DFT results

Q: What does HSE06 with spin–orbit coupling give for CB electrons in Ca₂(C₂O₄)Cl₂·2H₂O in C2/m?
A: The Seebeck coefficient at 900 K and a carrier concentration of 1e+18 cm⁻³ is -770 μV/K, the Seebeck coefficient at 900 K and a carrier concentration of 1e+19 cm⁻³ is -571 μV/K, the Seebeck coefficient at 900 K and a carrier concentration of 1e+20 cm⁻³ is -373 μV/K and the Seebeck coefficient at 900 K and a carrier concentration of 1e+21 cm⁻³ is -172 μV/K.

Q: What does HSE06 with spin–orbit coupling give for mobile holes (h⁺) in O8 Pb1 Rb2 Se2 in R3̄m?
A: The Seebeck coefficient at 900 K and a carrier concentration of 1e+18 cm⁻³ is 789 μV/K, the Seebeck coefficient at 900 K and a carrier concentration of 1e+19 cm⁻³ is 590 μV/K, the Seebeck coefficient at 900 K and a carrier concentration of 1e+20 cm⁻³ is 392 μV/K and the Seebeck coefficient at 900 K and a carrier concentration of 1e+21 cm⁻³ is 189 μV/K.

Task: estimate the HSE06 with spin–orbit coupling result for electrons in Mg2HgZnSe4 in I-42m.
Answer: Seebeck coefficient at 900 K and a carrier concentration of 1e+18 cm⁻³ -407 μV/K, Seebeck coefficient at 900 K and a carrier concentration of 1e+19 cm⁻³ -218 μV/K and Seebeck coefficient at 900 K and a carrier concentration of 1e+20 cm⁻³ -78 μV/K

Q: What does r²SCAN with spin–orbit coupling give for holes in AuNb(PO4)2 in C2/m (remark: The undoped crystal's own electrons and holes change the coefficient by 10 μV/K or more up to 10¹⁹ per cm³ at 900 K, and the second set's often at heavier doping and lower temperature too. Those values hang on the gap, and on giving electrons and holes the same relaxation time. r2SCAN usually makes a gap too narrow. HSE06 gives these bands a gap of 2.25 eV; The holes are so heavy that they may hop rather than move in bands, which the calculation assumes)?
A: The Seebeck coefficient at 900 K and a carrier concentration of 1e+18 cm⁻³ is 124 μV/K, the Seebeck coefficient at 900 K and a carrier concentration of 1e+19 cm⁻³ is 591 μV/K, the Seebeck coefficient at 900 K and a carrier concentration of 1e+20 cm⁻³ is 403 μV/K and the Seebeck coefficient at 900 K and a carrier concentration of 1e+21 cm⁻³ is 201 μV/K.